DFT results

## wurtzite AlN in #186, N-N pair (N_{i}–N_{i}), charge +1, spin 1/2, about C1 symmetry, nucleus: N with 2 N at 1.34 to 1.39 Å and 1 Al at 1.78 Å, part of the defect, 1.34 Å from the atom with the most spin
r²SCAN on HSE06 geometries results
remark: in a test radical the isotropic part was over 25% off the all-electron value
a_iso(¹⁴N): 26.1 MHz
dipolar hyperfine coupling T of ¹⁴N (A∥ = A_iso + 2T): 19.5 MHz

## BN in F-43m, Cr on B's site, charge -1, spin 2, about Cs symmetry, nucleus: N with 3 B at 1.49 to 1.51 Å and 1 Cr at 1.86 Å, 1.86 Å from the atom with the most spin, mean of 2 alike
PBEsol on HSE06 geometries results
a_iso(¹⁴N): -1.85 MHz
dipolar hyperfine coupling T of ¹⁴N (A∥ = A_iso + 2T): 0.61 MHz
¹⁴N NQCC: -2.28 MHz
spin-up minus spin-down electron count in the atom's Voronoi cell: 0.076 electrons

## wurtzite GaN in #186, Zn-Zn pair (Zn_{Ga}–Zn_{Ga}), charge -1, spin 1/2, about Cs symmetry, nucleus: N with 2 Ga at 1.92 to 1.93 Å and 2 Zn at 2.06 to 2.07 Å, with the most spin
HSE06 results
a_iso(¹⁴N): 19.1 MHz
dipolar hyperfine coupling T of ¹⁴N (A∥ = A_iso + 2T): 27.5 MHz
¹⁴N NQCC: 4.11 MHz
electric field gradient asymmetry parameter: 0.26
spin-up minus spin-down electron count in the atom's Voronoi cell: 0.574 electrons
atomic s spin population ρs (PAW sphere): 0.014 electrons